DFT results

sodium lithium aluminum oxide NaLiAl₂O₄ [R3̄m], 1 + 1 superlattice
functional: DD-RSH-CAM
theoretical band gap: 9.7 eV

Cu2InGaW4O16 [C2]
functional: DD-RSH-CAM
theoretical band gap: 3.2 eV

CdMgSSe [Cm]
functional: HSE06
theoretical band gap: 2.6 eV

Li₁₀N₃Br [P6̄m2], +2% biaxial strain in the (0001) plane
functional: PBEsol+D3(BJ)
theoretical band gap: 1.4 eV

In7Pb2 [P-31m]
functional: HSE12s
theoretical band gap: 0.0 eV

Sr₂CdPSb [Cmc2₁]
functional: r2SCAN
theoretical band gap: 0.8 eV

CaAu₂GeS₂Se₂ [C2]
functional: HSE12
theoretical band gap: 2.2 eV

Bi₄SSe₃Te₂ [R3m]
functional: DD-RSH-CAM+SOC
theoretical band gap: 0.2 eV

TaNb2Mo5 [I4/mmm]
functional: HISS
theoretical band gap: 0.0 eV

TiAgAl₂ intermetallic [Fm3̄m]
functional: HISS
theoretical band gap: 0.0 eV

Na₃In₃SeS₅ [P31m], at 2 GPa
functional: HSE06
theoretical band gap: 2.9 eV

LaAg₄Ga₂ intermetallic [I4/mmm]
functional: HSE06
theoretical band gap: 0.0 eV

Sn2Hg2ZnS5 [R3m]
functional: HISS+SOC
theoretical band gap: 0.8 eV

strontium lead fluoride SrPbF₆ [R3̄], +2.25% shear strain between [1-100] and [11-20]
functional: DD-r²SCANH+SOC
theoretical band gap: 9.9 eV

gold aluminum sulfide AuAlS₂ [P3m1], on the lattice of AgAlS2
functional: HSE12
theoretical band gap: 2.5 eV

Bi₂Sb₂S₃ [R3̄m]
functional: LDA
theoretical band gap: 0.0 eV

rubidium gold copper selenide Rb₂AuCuSe₂ [C2/m]
functional: HSE06
theoretical band gap: 2.4 eV

lead tin telluride Pb₅SnTe₆ [C2/m]
functional: HSE06
theoretical band gap: 0.9 eV

hafnium zirconium oxide HfZrO₄ [P4̄2₁m], on the lattice of HfTiO4
functional: DD-RSH-CAM
theoretical band gap: 6.9 eV

NaBiHf2O6 [R3], +3% uniaxial strain along [11-20]
functional: LDA
theoretical band gap: 3.2 eV

calcium magnesium niobium boride CaMgNb₂B₈ [Immm]
functional: HSEsol
theoretical band gap: 0.0 eV

cesium calcium iodide Cs₂CaI₄ [I4/mmm]
functional: MS2
theoretical band gap: 4.2 eV

B₂NP [P4̄m2], +1.2% biaxial strain in the (110) plane
functional: HSE06
theoretical band gap: 2.2 eV

PtPbSeTe [Pmn2₁]
functional: HSE12s
theoretical band gap: 0.0 eV

Ti₂PdPtZn₂In₂ [P4̄m2]
functional: HSE06
theoretical band gap: 0.0 eV

silver titanium arsenide AgTi₂As₃ [P4̄m2]
functional: HSE06
theoretical band gap: 0.0 eV

lead cadmium tin sulfide Pb₂CdSn₂S₅ [R3̄m]
functional: LDA
theoretical band gap: 0.2 eV

In3GaSe2S2 [Cm], at 1.5 GPa
functional: optB88-vdW
theoretical band gap: 1.0 eV

LiNbTeO₆ [R3]
functional: HSE06
theoretical band gap: 3.9 eV

NaH2N [C2]
functional: CAM-B3LYP
theoretical band gap: 6.4 eV

calcium hafnium antimonide CaHfSb₂ [R3m], on the lattice of CaTiSb2
functional: MS0
theoretical band gap: 0.0 eV

Rh₂As₂SeS [Pm]
functional: LDA
theoretical band gap: 0.0 eV